First-principles data

| Formula | System | Method | Remark | Result |
|---|---|---|---|---|
| diamond cubic Si | Co on a lattice site (Co_Si), charge 0, spin 1/2, about C3v symmetry, nucleus: Si with 4 Si at 2.35 to 2.36 Å, 5.91 Å from the atom with the most spin, mean of 3 alike | DD-PBE0 on HSE06 geometries | not fully relaxed; may be spin-contaminated | net spin on the atom (in its Voronoi cell) 0.017 electrons |
| the gas-phase dissociative electron attachment e⁻ + iPrOH → CH3CH(CH2)OH⁻ + H | parent molecule: isopropanol | r2SCAN-D4//ωB97X-D3(BJ) | not checked against measurements | thermochemical threshold energy at 0 K 3.65 eV |
| elementary step SiHN(C(CH3)(NCH3))(CH3)* → SiN(C(CH3)(NCH3))(CH3)* + H* on the (111) surface of rhodium | - | rev-vdW-DF2 | this method missed its lab check; no saddle, as the path falls straight to the products | energy of the proposed path's top above the adsorbed reactant 0.09 eV |
| the gas-phase dissociation GaH2F → GaHF + H | - | B2GP-PLYP-D3(BJ)//ωB97X-D3(BJ) | not checked against measurements | bond dissociation energy at 0 K 3.27 eV |